Calculated properties

* (CH3)2NNH2* dissociation to CH3N(CH2)NH2* and H* on the Mo(110) surface with 2.3 preadsorbed EtCp ligands per nm², 1.75 nm² cell: rev-vdW-DF2 (remark: this method missed its lab check on clean surfaces' barriers; the clean surface's cell may differ in width) transition-state energy relative to that on the clean surface, both referenced to the gas phase 1.16 eV
* interstitial C near the interface of Si4O5N2 on Si(001), 0.7 Å into the Si from interface 2, bonded to 1 H + 3 Si at charge +2, bonded to 3 Si at charge -2: DFT-HSE06 (remark: one site in one model; the defect moves or rebonds away from this site; this method missed its lab check; includes rebonding) ε_vert(0→+1) − E_V(Si) -0.07 eV, structural relaxation energy after vertical charging, q = 0 to q = +1 0.37 eV, mass-weighted distortion ΔQ (+1/0) 6.7 amu^½ Å